DFT results

According to PBEsol on r2SCAN geometries, the model's 3 Mo atoms bonded to seven Mo and three O in the electrode in a stack of Mo(110)–monoclinic HfO$_{2}$(010)–Mo(110) junction with O added at an areal density of 5.6 nm⁻² (remark: atoms' shifts narrowly missed their lab check; one small model of the interface) has an average initial-state Mo 3d core-electron binding energy shift (ΔCEBE) from the mean line in the electrode interior of 0.53 eV, a minimum Mo 3d initial-state CLS with respect to the average line position in the electrode interior of 0.44 eV and a Mo 3d ΔBE (initial state, max) vs. the electrode-interior average of 0.58 eV.
At the PBEsol on r2SCAN geometries level, the model's 3 Mo atoms bonded to eight Mo and two O in the electrode in a stack of a-Al$_{2}$O$_{3}$ between two Mo(110) contacts (6.2 extra O/nm²) (remark: atoms' shifts narrowly missed their lab check; one small model of the interface; the stack has a lower, rebuilt form) shows an average initial-state Mo 3d core-electron binding energy shift (ΔCEBE) from the mean line in the electrode interior of 0.28 eV, a minimum Mo 3d initial-state CLS with respect to the average line position in the electrode interior of 0.22 eV and a Mo 3d ΔBE (initial state, max) vs. the electrode-interior average of 0.32 eV.